First-principles data

formula, symmetry, theory, remark, formation enthalpy [eV per atom], measured
ordered Cd0.5Mg0.5S0.5Se0.5, R3m, r2SCAN, doubtful: it includes the strain energy of another functional's geometry, -1.16, -
skippenite (Bi2Se2Te), -, r²SCAN+D3(BJ), -, -0.35, formation enthalpy = -128 kJ/mol